First-principles data

Compound & Case & Theory & Remark & pre-reaction coadsorption energy of the two molecules (negative values indicate binding) [eV] & Reaction energy from separated reactants to separated products [eV] & Energy of reaction for the most favourable site examined, with reactants and products at infinite separation [eV] & Energy of the adsorbed products relative to the separated reactants [eV] \\
\hline
a-SiO$_2$ (1.4 free OH nm⁻²) & etch step (*O)2Si(OH)2 + H2O(g) + H2O(g) → (*O)Si(OH)3 + *OH + H2O(g) (H2O breaking the Si-O back bond, with a second H2O as the proton's relay; once the site has reacted with 1 H2O), at the silicon atom originally bound to oxygen at 1.61, 1.63, 1.63 and 1.64 Å, with the 1.61 Å bond being cleaved, 1.45 nm² slab model & rev-vdW-DF2//r2SCAN+rVV10 & not checked against measurements; one patch of a glass that a learned potential made; one site of one small amorphous model; the surface is metastable, as it has a lower form & -2.12 & -0.45 & -0.71 & -0.81 \\